1. hexagonal Sn<sub>6</sub>Ta<sub>6</sub>La (P6/mmm), neutral tantalum vacancy defect, 26-atom supercell: HSE06 DOS near E<sub>F</sub> (about ±0.4 eV) 0.362 states/eV per atom
2. Sr2Mg4SnGe3 (C222): v2-sregTM (remark: doubtful) DOS near E<sub>F</sub> (about ±0.4 eV) 0.191 states/eV per atom
3. cubic SnAg<sub>4</sub>La (F-43m), neutral lanthanum vacancy defect, 24-atom supercell: r2SCAN DOS near E<sub>F</sub> (about ±0.4 eV) 0.297 states/eV per atom
4. monoclinic InZr<sub>2</sub>N (P2<sub>1</sub>/m), phosphorus substitutional on nitrogen, 1/8 substitution: LDA DOS near E<sub>F</sub> (about ±0.4 eV) 0.537 states/eV per atom
5. cubic IrBaP (P2<sub>1</sub>3): HSE06 DOS near E<sub>F</sub> (about ±0.4 eV) 0.245 states/eV per atom
6. tetragonal Cu<sub>2</sub>PtCo (P4mm), palladium substitutional on platinum, 1/8 substitution: PBEsol DOS near E<sub>F</sub> (about ±0.4 eV) 0.790 states/eV per atom, spin polarization near E<sub>F</sub> -48.04 %, total spin moment m<sub>s</sub> of the cell 15.05 μ_B, largest on-site spin moment 1.721 μ_B
7. rhombohedral Nb<sub>2</sub>TaC<sub>2</sub> (R-3m), vanadium substitutional on niobium, 1/14 substitution: HISS DOS near E<sub>F</sub> (about ±0.4 eV) 0.295 states/eV per atom
8. tetragonal Al<sub>6</sub>CuNi<sub>3</sub>Ru<sub>2</sub> (P4mm), neutral copper-on-ruthenium antisite defect (site 2 of 2), 48-atom supercell: PBEsol DOS near E<sub>F</sub> (about ±0.4 eV) 0.376 states/eV per atom
9. tetragonal ordered TiTa<sub>0.5</sub>Nb<sub>0.5</sub>C<sub>2</sub> (I4/mmm), neutral carbon vacancy defect (next to 1 Nb, 1 Ta and 4 Ti), 32-atom supercell: r²SCAN+SOC DOS near E<sub>F</sub> (about ±0.4 eV) 0.302 states/eV per atom
10. Au4Sn2Sb (P21/m), Ga substituting for Au (7-fold site), 1 in 16: optB88-vdW DOS near E<sub>F</sub> (about ±0.4 eV) 0.444 states/eV per atom
11. monoclinic ordered W<sub>0.5</sub>Mo<sub>0.5</sub>O<sub>2</sub> (C2/m): PBEsol DOS near E<sub>F</sub> (about ±0.4 eV) 0.238 states/eV per atom
12. monoclinic Cu<sub>3</sub>Ba<sub>2</sub>O<sub>5</sub> (C2/m), chromium substitutional on copper (4-fold site), 1/15 substitution: r²SCAN+rVV10 DOS near E<sub>F</sub> (about ±0.4 eV) 0.227 states/eV per atom, spin polarization near E<sub>F</sub> 20.99 %, total spin moment m<sub>s</sub> of the cell 2.777 μ_B, largest on-site spin moment 2.344 μ_B